Simulation summary

| formula | space group | method | result |
|---|---|---|---|
| Na2LiSb | F-43m | PBEsol | elastic stiffness coefficient c44 20.92 GPa; Poisson's ratio (Voigt–Reuss–Hill average) 0.274; polycrystalline longitudinal elastic wave velocity vl 3.735 km/s; transverse wave speed cT in a polycrystalline solid 2.084 km/s; Debye temperature from elastic constants 243.7 K |
| BeOsGe | I4mm, No. 107 | MACE-MPA-0 (machine-learned potential) | elastic stiffness coefficient c44 137.0 GPa; Poisson's ratio (Voigt–Reuss–Hill average) 0.274; polycrystalline longitudinal elastic wave velocity vl 5.958 km/s; transverse wave speed cT in a polycrystalline solid 3.327 km/s; Debye temperature from elastic constants 478.6 K |
| CdZnSc4O8 | F-43m, No. 216 | PBEsol | elastic stiffness coefficient c44 79.93 GPa; Poisson's ratio (Voigt–Reuss–Hill average) 0.318; polycrystalline longitudinal elastic wave velocity vl 7.201 km/s; transverse wave speed cT in a polycrystalline solid 3.717 km/s; Debye temperature from elastic constants 536.9 K |
| Pb2Sn2S3Se | R-3m | PBEsol | elastic stiffness coefficient c44 51.39 GPa; Poisson's ratio (Voigt–Reuss–Hill average) 0.266; polycrystalline longitudinal elastic wave velocity vl 3.892 km/s; transverse wave speed cT in a polycrystalline solid 2.199 km/s; Debye temperature from elastic constants 247.9 K |
| chalcopyrite AgAlSe2 | I-42d | PBEsol | elastic stiffness coefficient c44 23.04 GPa; Poisson's ratio (Voigt–Reuss–Hill average) 0.366; polycrystalline longitudinal elastic wave velocity vl 4.139 km/s; transverse wave speed cT in a polycrystalline solid 1.903 km/s; Debye temperature from elastic constants 221.1 K |
| GeSb2Se2Te2 | R-3m, No. 166 | PET-OMat-S (machine-learned potential) | elastic stiffness coefficient c44 27.02 GPa; Poisson's ratio (Voigt–Reuss–Hill average) 0.337; polycrystalline longitudinal elastic wave velocity vl 3.561 km/s; transverse wave speed cT in a polycrystalline solid 1.764 km/s; Debye temperature from elastic constants 195.5 K |
| YBiO2S | P3m1 | PET-OMAD-S (machine-learned potential) | elastic stiffness coefficient c44 65.75 GPa; Poisson's ratio (Voigt–Reuss–Hill average) 0.304; polycrystalline longitudinal elastic wave velocity vl 5.025 km/s; transverse wave speed cT in a polycrystalline solid 2.665 km/s; Debye temperature from elastic constants 344.4 K |
| La4Al2O | I4/mmm, No. 139 | SevenNet-0 (machine-learned potential) | elastic stiffness coefficient c44 4.92 GPa; Poisson's ratio (Voigt–Reuss–Hill average) 0.397 |
| B4NAs2Bi | I-4 | SevenNet-l3i5 (machine-learned potential) | elastic stiffness coefficient c44 94.89 GPa; Poisson's ratio (Voigt–Reuss–Hill average) 0.284; polycrystalline longitudinal elastic wave velocity vl 5.882 km/s; transverse wave speed cT in a polycrystalline solid 3.233 km/s; Debye temperature from elastic constants 448.0 K |
| RuZn2 | P4/mmm, No. 123 | MACE-MPA-0 (machine-learned potential) | elastic stiffness coefficient c44 70.31 GPa; Poisson's ratio (Voigt–Reuss–Hill average) 0.345; polycrystalline longitudinal elastic wave velocity vl 4.627 km/s; transverse wave speed cT in a polycrystalline solid 2.250 km/s; Debye temperature from elastic constants 291.9 K |
| Cu2AgZn | P4mm | PET-MAD-S 1.6 (machine-learned potential) | elastic stiffness coefficient c44 67.63 GPa; Poisson's ratio (Voigt–Reuss–Hill average) 0.362; polycrystalline longitudinal elastic wave velocity vl 4.065 km/s; transverse wave speed cT in a polycrystalline solid 1.889 km/s; Debye temperature from elastic constants 266.2 K |
| InGa4AlSb6 | P3m1 | SOGGA | elastic stiffness coefficient c44 24.47 GPa; Poisson's ratio (Voigt–Reuss–Hill average) 0.277; calculated Vickers hardness (empirical relation) 4.071 GPa; polycrystalline longitudinal elastic wave velocity vl 4.011 km/s; transverse wave speed cT in a polycrystalline solid 2.229 km/s; Debye temperature from elastic constants 239.6 K |